At the r²SCAN on HSE06 geometries level, a germanium–vacancy defect pair (GeAl–VAl) in AlN (charge +1, spin 3/2, about Cs symmetry, nucleus: N with 1 Ge at 1.81 Å and 2 Al at 1.85 Å, 3.41 Å from the atom with the most spin) shows a quadrupolar coupling constant C<sub>Q</sub> for nitrogen-14 of 1.81 MHz and a net spin within the atom's Voronoi cell of 0.209 electrons.